Computed values

[ωB97X-D3(BJ)] gaseous Fe(CO)4(PMe3), name: tetracarbonyl(trimethylphosphine)iron: Fe Hirshfeld charge = -0.13 e, algebraically smallest Hirshfeld charge of an individual carbon monoxide ligand = -0.08 e, most positive Hirshfeld charge on a single CO ligand = 0.00 e, Hirshfeld charge of the P(CH3)3 ligand = 0.36 e